Computed values

InGaZnO₄ in the amorphous state, O atom (bonded to 1 In, 1 Ga and 1 Zn; 3.45 Å from the defect) at an O vacancy (charge +2; the missing O was bonded to 1 In and 3 Zn; nearest metals Zn at 2.0 Å, Zn at 2.1 Å, In at 2.3 Å, Zn at 2.6 Å and In at 3.2 Å) | HSE06 on r²SCAN geometries (remark: such values missed their lab check; a learned potential made the glass; the sign means little, as η is near 1) | ¹⁷O quadrupole coupling C_Q (eQV_zz/h) -3.05 MHz